We ran r²SCAN+rVV10 on Bi1 Pu1 Rb2 S4 (space group P2/m, no. 10) and found that its EFG tensor eigenvalue V$_{zz}$ for Bi is 5.39 ×10²¹ V/m², its EFG asymmetry (Bi) is 0.78, its magnitude of C$_Q$(Bi) is 55.0 MHz and its highest-frequency Bi NQR line is 8.70 MHz. When Ba2(H2PO3)2(C2O4) (space group C2/c) is calculated with r²SCAN+rVV10, the EFG tensor eigenvalue V$_{zz}$ for Ba is 8.97 ×10²¹ V/m², the EFG asymmetry (Ba) is 0.36, the magnitude of C$_Q$(Ba) is 51.2 MHz, the highest-frequency Ba NQR line is 26.1 MHz, the EFG tensor eigenvalue V$_{zz}$ for C is 3.83 ×10²¹ V/m² and the EFG asymmetry (C) is 0.32. When Br1 F2 I1 Sr2 (space group P4mm, no. 99) is calculated with r²SCAN+rVV10, the EFG tensor eigenvalue V$_{zz}$ for I is 0.83 ×10²¹ V/m², the EFG asymmetry (I) is 0.00, the magnitude of C$_Q$(I) is 13.8 MHz, the highest-frequency I NQR line is 4.14 MHz, the EFG tensor eigenvalue V$_{zz}$ for Br is -7.26 ×10²¹ V/m² and the EFG asymmetry (Br) is 0.00. We ran r²SCAN+U on F2 Mg1 Mn1 O8 P2 V1 (space group P$\bar{1}$, no. 2) and found that its EFG tensor eigenvalue V$_{zz}$ for Mg is 1.44 ×10²¹ V/m², its EFG asymmetry (Mg) is 0.19, its magnitude of C$_Q$(Mg) is 6.92 MHz, its highest-frequency Mg NQR line is 2.06 MHz, its EFG tensor eigenvalue V$_{zz}$ for Mn is 5.98 ×10²¹ V/m² and its EFG asymmetry (Mn) is 0.21. When Al1 Sb1 V6 (space group Pm$\bar{3}$, no. 200) is calculated with DFT-r2SCAN, the EFG tensor eigenvalue V$_{zz}$ for V is -3.11 ×10²¹ V/m², the EFG asymmetry (V) is 0.03, the magnitude of C$_Q$(V) is 3.91 MHz, the highest-frequency V NQR line is 0.839 MHz, the EFG tensor eigenvalue V$_{zz}$ for Al is 0.00 ×10²¹ V/m² and the EFG tensor eigenvalue V$_{zz}$ for Sb is 0.00 ×10²¹ V/m². We ran DFT-r2SCAN on BaAl3Ge3 (space group Pm-3n) and found that its EFG tensor eigenvalue V$_{zz}$ for Ba is 0.00 ×10²¹ V/m², its EFG tensor eigenvalue V$_{zz}$ for Al is -1.31 ×10²¹ V/m², its EFG asymmetry (Al) is 0.00, its magnitude of C$_Q$(Al) is 4.64 MHz, its highest-frequency Al NQR line is 1.39 MHz and its EFG tensor eigenvalue V$_{zz}$ for Ge is 3.73 ×10²¹ V/m². We ran DFT-r2SCAN on C1 Ni2 Ru1 Zn1 (space group P4/mmm, no. 123) and found that its EFG tensor eigenvalue V$_{zz}$ for Ni is 4.48 ×10²¹ V/m², its EFG asymmetry (Ni) is 0.80, its magnitude of C$_Q$(Ni) is 17.5 MHz, its highest-frequency Ni NQR line is 9.66 MHz, its EFG tensor eigenvalue V$_{zz}$ for Ru is -6.40 ×10²¹ V/m² and its EFG asymmetry (Ru) is 0.00. We ran DFT-r2SCAN on CaAg5In2 (space group Immm) and found that its EFG tensor eigenvalue V$_{zz}$ for Ca is 1.06 ×10²¹ V/m², its EFG asymmetry (Ca) is 0.95, its magnitude of C$_Q$(Ca) is 1.04 MHz, its highest-frequency Ca NQR line is 0.201 MHz, its EFG tensor eigenvalue V$_{zz}$ for In is 10.0 ×10²¹ V/m² and its EFG asymmetry (In) is 0.98. We ran r²SCAN+rVV10 on Pt3AlO8 (space group R-3m) and found that its EFG tensor eigenvalue V$_{zz}$ for Al is 2.16 ×10²¹ V/m², its EFG asymmetry (Al) is 0.00, its magnitude of C$_Q$(Al) is 7.65 MHz and its highest-frequency Al NQR line is 2.30 MHz. When Hf1 N1 Ti1 (space group P3m1, no. 156) is calculated with DFT-r2SCAN, the EFG tensor eigenvalue V$_{zz}$ for Hf is -0.46 ×10²¹ V/m², the EFG asymmetry (Hf) is 0.00, the magnitude of C$_Q$(Hf) is 37.8 MHz, the highest-frequency Hf NQR line is 8.10 MHz, the EFG tensor eigenvalue V$_{zz}$ for Ti is -1.51 ×10²¹ V/m² and the EFG asymmetry (Ti) is 0.00. We ran r²SCAN+rVV10 on Na2Ag2CaCl6 (space group C2/m) and found that its EFG tensor eigenvalue V$_{zz}$ for Na is 0.27 ×10²¹ V/m², its EFG asymmetry (Na) is 0.32, its magnitude of C$_Q$(Na) is 0.674 MHz, its highest-frequency Na NQR line is 0.343 MHz, its EFG tensor eigenvalue V$_{zz}$ for Ag is -1.47 ×10²¹ V/m² and its EFG asymmetry (Ag) is 0.62. When Ag1 F6 Rh1 (space group P$\bar{1}$, no. 2) is calculated with DFT-r2SCAN, the EFG tensor eigenvalue V$_{zz}$ for Ag is -13.1 ×10²¹ V/m², the EFG asymmetry (Ag) is 0.29, the EFG tensor eigenvalue V$_{zz}$ for Rh is -15.6 ×10²¹ V/m² and the EFG asymmetry (Rh) is 0.36. When Sr2PdCu3Sb4 (space group P-4m2) is calculated with DFT-r2SCAN, the EFG tensor eigenvalue V$_{zz}$ for Sr is -1.07 ×10²¹ V/m², the EFG asymmetry (Sr) is 0.83, the magnitude of C$_Q$(Sr) is 7.89 MHz, the highest-frequency Sr NQR line is 1.24 MHz, the EFG tensor eigenvalue V$_{zz}$ for Pd is 0.65 ×10²¹ V/m² and the EFG asymmetry (Pd) is 0.00. We ran DFT-r2SCAN on Ag2 Ba3 Zn9 (space group Immm, no. 71) and found that its EFG tensor eigenvalue V$_{zz}$ for Ag is 11.0 ×10²¹ V/m² and its EFG asymmetry (Ag) is 0.23. When Au1 Ba1 Ga1 Pd1 Sn1 (space group P4/nmm, no. 129) is calculated with DFT-r2SCAN, the EFG tensor eigenvalue V$_{zz}$ for Sn is -15.4 ×10²¹ V/m² and the EFG asymmetry (Sn) is 0.00. We ran DFT-r2SCAN on MgCu4Sn-type YMgNi$_4$ and found that its EFG tensor eigenvalue V$_{zz}$ for Y is 0.00 ×10²¹ V/m², its EFG tensor eigenvalue V$_{zz}$ for Mg is 0.00 ×10²¹ V/m², its EFG tensor eigenvalue V$_{zz}$ for Ni is -1.93 ×10²¹ V/m², its EFG asymmetry (Ni) is 0.00, its magnitude of C$_Q$(Ni) is 7.55 MHz and its highest-frequency Ni NQR line is 3.78 MHz.